DFT results

r2SCAN meta-GGA gives an O atom (bonded to 1 In and 3 Ga; 3.34 Å from the defect) at interstitial H (charge +1; as a hydroxyl; nearest metals Ga at 2.3 Å, Zn at 2.4 Å, Ga at 2.5 Å, Ga at 2.9 Å and In at 3.3 Å) in amorphous multicomponent oxide with In, Ga and Zn cations in a mole ratio of 2:1:2 (remark: not checked against measurements; a learned potential made the glass; includes a lasting rearrangement of the glass; without the cell's charged background, about 0.2 eV higher per unit of positive charge; with the core hole its sign may differ) an initial-state oxygen 1s core-electron binding energy minus its mean value in the film without defects of 0.42 eV and an initial-state ΔBE(O 1s) vs. the same atom without the defect of 0.02 eV.

rev-vdW-DF2 predicts that an ordered monolayer of the carboxylic acid C13H10O2 (R-COOH → RCOO* + ½ H2, R = biphenyl-4-yl) on pristine Ru(0001) (3.97 molecules/nm², 2 per cell) has an average number of bonds formed with the substrate of 2 per molecule and an average distance from the adsorbate's O to the surface Ru atoms it is bonded to of 2.09 angstrom.